Calculated properties

La2(CN2)3 (R-3c) | r2SCAN + SOC | r2SCAN gap with the coupling: 4.09 eV
yttrium actinium tungsten nitride YAcW2N6 (C2/c, No. 15) | r2SCAN + SOC | r2SCAN gap with the coupling: 2.62 eV